DFT results

Task: estimate the GGA-PBEsol result for Fe₂Mn₃Pt (space group No. 164) (-3.6% biaxial strain in the (0001) plane, other dimensions held).
Answer: density of states within about 0.2 eV of the Fermi level 0.891 states/eV per atom, spin polarisation near the Fermi level 60.47 %, largest spin moment on one atom 2.429 μB and mean in-plane stress, positive in tension -24.39 GPa

Q: What does r²SCAN give for Ba₂Pd₆GaAs (space group No. 166) (-0.5% uniaxial strain along [0001])?
A: The energy relative to the unstrained cell is 0.125 meV/atom and the uniaxial stress, positive in tension is -0.316 GPa.

Q: What does GGA-PBEsol give for TaNb₂SiGe (space group No. 26)?
A: The density of states within about 0.4 eV of the Fermi level is 0.549 states/eV per atom.

Q: What does PET-MAD-S 1.6 (machine-learned potential) give for AgCuHgGeS₄ (space group No. 82)?
A: The bulk modulus is 63 GPa.

Q: What does r²SCAN give for RuFeP₄ (space group No. 10) (+2% biaxial strain in the (001) plane, other dimensions held) (remark: doubtful)?
A: The hole mass (harmonic mean over directions) is 0.712 m_e.

Q: What does GGA-PBEsol give for TlInS (space group C2/m)?
A: The volume is 26.8 Å³/atom.

Task: estimate the GFN1-xTB (tight binding) result for Pd7In (space group I4/mmm) (-1.5% uniaxial strain along [001]).
Answer: energy relative to the unstrained cell 1.079 meV/atom and uniaxial stress, positive in tension -0.781 GPa

Task: estimate the MACE-MPA-0 (machine-learned potential) result for Sr₂NiPd (space group No. 194).
Answer: bulk modulus 28 GPa

Task: estimate the vdW-DF-cx result for AgZn₅ (space group No. 65) (-1.5% uniaxial strain along [010]).
Answer: density of states within about 0.2 eV of the Fermi level 0.295 states/eV per atom

Task: estimate the PET-OMat-S (machine-learned potential) result for Hf₈Cr (space group No. 139).
Answer: volume 21.2 Å³/atom

Task: estimate the r2SCAN+D3(BJ) result for PF₃ (space group No. 173) (at 1 GPa) (remark: doubtful).
Answer: electron effective mass 1.92 m_e

Task: estimate the r2SCAN+rVV10 result for BaCaMnO₄ (space group No. 107) (+0.5% uniaxial strain along [001]) (remark: doubtful).
Answer: electron effective mass 0.41 m_e

Q: What does SevenNet-l3i5 (machine-learned potential) give for Sc₂Hf₂O₇ (space group No. 227)?
A: The longitudinal speed of sound in a polycrystal is 6.333 km/s, the transverse speed of sound in a polycrystal is 3.451 km/s and the elastic Debye temperature is 498.2 K.

Task: estimate the HSE result for Mg₂SiS₄ (space group No. 164).
Answer: calculated band gap 3.36 eV

Q: What does GGA-PBEsol give for VCrNi₁₂In₂ (space group No. 139)?
A: The formation energy is -0.14 eV/atom.

Task: estimate the r²SCAN result for Ti₃IrNi₃Si₅ (space group No. 160) (+2% biaxial strain in the (0001) plane).
Answer: lattice constant a 3.972 Å, lattice constant c 39.65 Å, density 5.997 g/cm³, mean distance to the nearest neighbour 2.390 Å, shortest distance from Si to its first shell of neighbours 2.336 Å and longest distance from Si to its first shell of neighbours 2.970 Å

Q: What does rVV10 give for Sn4TeS7 (space group P3m1) (-1.5% biaxial strain in the (0001) plane) (remark: without LO-TO splitting)?
A: The highest zone-center phonon is 306 cm-1.

Task: estimate the BEEF-vdW result for Pt₆FeIr (space group No. 164).
Answer: magnetic moment 0.63 μB/atom

Q: What does r²SCAN give for Ti5Ta (space group P-62m) (-2.4% uniaxial strain along [0001])?
A: The mean transverse strain is 0.702 %.

Task: estimate the PET-OMat-S (machine-learned potential) result for MnFe₂Ni₈ (space group No. 12).
Answer: formation energy -0.07 eV/atom

Q: What does PET-OMat-S+D3(BJ) (machine-learned potential) give for LaScH2I4 (space group C2/m)?
A: The volume is 25.8 Å³/atom.

Task: estimate the GGA-PBEsol result for Ta2WFe (space group P4/mmm) (spins alternating (110) planes).
Answer: volume 15.2 Å³/atom

Q: What does GGA-PBEsol give for LaPtPdIn2 (space group P4/nmm) (on the lattice of LaPtPdAl2)?
A: The mean distance to the nearest neighbour is 2.650 Å and the mean distance from the In site to its first shell of neighbours is 2.528 Å.

Q: What does vdW-DF3-opt1 give for Cs₂InH₅ (space group No. 123)?
A: The hole mass (harmonic mean over directions) is 0.714 m_e, the shear modulus (Hill average) is 12.69 GPa, the Young's modulus (Hill average) is 30.75 GPa, the elastic constant C11 is 35.66 GPa and the elastic constant C12 is 0.14 GPa.